Compound  Space group  System  Method  Result
NaAuI2  P6_3/mmc, #194  -  DFT (PBEsol)  volume 42.0 Å3/atom
In5AlP6  P3m1, #156  using the In5AlAs6 cell parameters  r2SCAN meta-GGA  lowest zone-centre optic mode frequency (negative when imaginary) 37.47 cm^-1
TiRuWN3  P-6, #174  -  DFT (PBEsol)  in-plane ρλ product 21.00 10⁻¹⁶ Ω m²; ρ_0λ along c 7.877 10⁻¹⁶ Ω m²; Voigt-Reuss-Hill Poisson ratio ν_VRH 0.362
Sr2LaFe2RuO9  P-3m1, #164  -  DFT (PBEsol)  second-order elastic constant C13 123.7 GPa; second-order elastic constant C33 305.5 GPa; second-order elastic constant C44 96.03 GPa; ω_max(Γ) of the simulation cell 690.0 cm^-1; maximum atom-resolved spin moment 2.778 μB; Voigt-Reuss-Hill Poisson ratio ν_VRH 0.283
HfPt4Se9Te  P3m1, #156  +2.4% (0001) biaxial strain, out-of-plane dimension fixed  HSE06+D3(BJ)  D(E) averaged from about 0.4 eV below to about 0.4 eV above E_F 0.175 states/eV per atom; E_strained − E_unstrained 16.79 meV per atom; average in-plane stress (σ_xx + σ_yy)/2 (tensile > 0) 5.327 GPa
Li4AgCl5  R3m, #160  -  vdW-DF-C09  volume 21.8 Å3/atom
Sr2Mn2OSe2F2  I4/mmm, #139  -  SevenNet-l3i5 (machine-learned potential)  volume 19.0 Å3/atom
In2TeSe  Cm  -  GW (G0W0 from r²SCAN)  computed band gap E_g 1.23 eV
Sr2Ca2Cd2P2BiSb  Cm, #8  using the Sr2Ca2Mg2P2BiSb cell parameters  DFT (PBEsol)  lowest zone-centre optic mode frequency (negative when imaginary) 40.21 cm^-1
In2Al2P3As  R3m  -1% uniaxial strain along [0001]  r2SCAN meta-GGA  average lateral strain 0.225 %
MnFePt2  I-4m2  -  PBEsol+DMFT  computed band gap E_g 0.00 eV
BaNi2P2  I4/mmm, #139  +3.6% (001) biaxial strain, out-of-plane dimension fixed  PBEsol+SOC  D(E) averaged from about 0.2 eV below to about 0.2 eV above E_F 0.715 states/eV per atom
CdGa2Se2Te2  C2, #5  -  DFT-LDA  volume 27.3 Å3/atom
Ga2Al4N5As  Cm, #8  -  HSE06 hybrid DFT  computed band gap E_g 0.00 eV
Nb2IrCo3  R-3m, #166  using the Zr2IrCo3 cell parameters  WC  magnetic moment per atom 0.35 μB per atom
HfSc2Ru3  P4/mmm  -  HSE06 hybrid DFT  computed band gap E_g 0.00 eV